First-principles data

formula & space group & method & result \\
\hline
NO$_{2}$SbF$_{6}$ & #65 & r²SCAN+rVV10 & magnetic moment 0.00 μB/atom \\
Ti3Al & P63/mmc & r²SCAN, from the Fermi surface & mean plasma frequency 2.26 eV \\